DFT results

With DFT-HSE06, we obtain for hexagonal Zr6CrSb2 in P-62m, No. 189 (uniaxial strain ∥ [1-100]: -1%) a density of states within about 0.2 eV of the Fermi level of 0.470 states/eV per atom, an energy relative to the unstrained cell of 0.763 meV/atom and a uniaxial stress, positive in tension of -1.220 GPa.
Calculations on Ti2ZrTaW4Si4 in Amm2 with PBEsol+DMFT yield a largest lasting moment of a d shell in the paramagnet of 0.155 μB, a largest instantaneous moment of a d shell of 1.629 μB and a mass enhancement of the quasiparticles of 1.053.